Calculated properties

Formula, System, Method, Remark, NQCC C_Q for Ga-71 [MHz]
low-density a-InGaZnO4 (ρ = 5.53 g/cm³), "Ga atom (bonded to 4 O at 1.82 to 1.89 Å) (the lower in coupling of 2 such), defect-free, melt-quenched sample 6", LAK on r2SCAN geometries, "such values missed their lab check; a learned potential made the glass; the sign means little, as η is near 1", 13.9